[r²SCAN] Ti5Si3 [P63/mcm, no. 193], vacancy-mediated Ge diffusion, starting from Ge on Ti's site and a vacancy of Ti, whose lowest pair has Ge moved to Si's site: μ(Ge) in the lowest-energy state = 0 μB, defect-induced volume change upon relaxation, lowest-energy state = -8.8 Å3, minimum Ge-Si distance in the ground state = 2.58 Å, minimum Ge-Ti distance in the ground state = 2.59 Å
[r²SCAN] amorphous oxide of Ga and Zn in the atomic ratio 1:5, Zn atom (bonded to 4 O; 3.47 Å from the defect) at an O vacancy holding one H (charge +1; as H on metal; the missing O was bonded to 1 Ga and 3 Zn; nearest metals Zn at 1.9 Å, Ga at 2.0 Å, Zn at 2.0 Å, Zn at 2.4 Å and Zn at 3.1 Å) (remark: not checked against measurements; a learned potential made the glass; without the cell's charged background, about 0.2 eV higher per unit of positive charge; with the core hole its sign may differ): Zn 1s binding energy shift without final-state effects, relative to the Zn average in the defect-free film = 0.14 eV, initial-state Zn 1s core-level binding energy shift relative to the same atom in the defect-free structure = 0.20 eV
[HSE] monoclinic ZrO2 [P21/c, no. 14], Ga-Ge pair (Ga_Zr–Ge_Zr), in its lowest form at each charge (remark: its two charges lie on unlike sites or axes; not checked against measurements): (-1/-3) charge transition level above the VBM at -1.5% hydrostatic volume change = 4.104 eV, (-1/-3) charge transition level above the VBM at +1.5% hydrostatic volume change = 3.883 eV, defect level E(-1/-3) − Ev, (001) biaxial strain of -2% = 4.395 eV, defect level E(-1/-3) − Ev, (001) biaxial strain of +2% = 3.677 eV, CTL (-1/-3) referenced to the valence band edge at -1% strain, uniaxial loading along [100] = 4.057 eV, CTL (-1/-3) referenced to the valence band edge at +1% strain, uniaxial loading along [100] = 3.908 eV
[r2SCAN-D4/SMD//B3LYP-D4] aqueous-phase oxidation of the Ge-Ge bond of GeH(GeH3)2-GeH3 (Ge cluster model) by H2O2 + HF, 3 further explicit waters, etchant at 1 mol/L, its parts already together, one-step oxidation (remark: this method missed its lab check; B3LYP-D4 and ωB97M-V disagree, so the saddle may be misplaced; ωB97M-V's barriers for Ge and SiGe are far above those from measured etch rates): Δ‡G at 25 °C (greatest increase from the reactants or any preceding local minimum) = 96.7 kJ mol⁻¹, common logarithm of the transition-state theory (TST) rate per bond per second with 1 molar pre-associated etchant at 25 °C = -4.1
[transition-state theory on RPBE//r2SCAN+rVV10] otherwise clean Si0.5Ge0.5(001)-(2×1) coherently strained to Si (−2.0% strain), reaction SnH2* → SnH* + H* (decomposition of an adsorbed fragment; the group's H moves to a surface Ge atom that is bonded to its site) bridging neighbouring atoms of two dimers in one row (Si and Si), 2.36 nm² cell (remark: r2SCAN+rVV10 missed its lab check on barriers; a state with two lone dangling bonds may have a lower, spin-polarized form; one random arrangement of the alloy): log10(k/s⁻¹) at 400 °C = 8.7, log10(k/s⁻¹) at 600 °C = 9.6, log10(k/s⁻¹) at 800 °C = 10.2, log10(k/s⁻¹) at 1000 °C = 10.6
[r2SCAN+rVV10] F-terminated Si(100)-(2×1) (one F per dimer atom), etch step F(g) → F (on the site's own Si), with the surface's Si-Si parted (the first reaction of F• near the Si-Si dimer bond of (*Si)2(*SiF)SiF; biaxially strained by -2%), 1.14 nm² cell (remark: the etchant has already bound at the start; the saddle may be that of another motion): zero-point correction to the activation barrier (from the start of the path) = -0.02 eV, ZPE(TS) − ZPE(separated reactants) = 0.02 eV
[HSE06 on r2SCAN geometries] a-In–Ga–Zn–O with cation ratio In:Ga:Zn = 1:3:6, Zn atom (bonded to 4 O; 3.84 Å from the defect) at an O vacancy holding two H (charge +2; as one H on metal and a hydroxyl; the missing O was bonded to 3 In and 1 Zn; nearest metals In at 2.2 Å, In at 2.4 Å, Zn at 2.5 Å, In at 3.1 Å and In at 3.2 Å) (remark: such values missed their lab check; a learned potential made the glass): electric quadrupole interaction constant C_Q(⁶⁷Zn) = 21.0 MHz
[binary-encounter-Bethe (BEB) theory on G0W0 levels//ωB97X-D3(BJ)] gaseous InCl2(NEtMe), name: dichloro(ethylmethylamido)indium (remark: this method missed its lab check): peak electron-impact total ionization cross section (TICS) = 22.0 Å²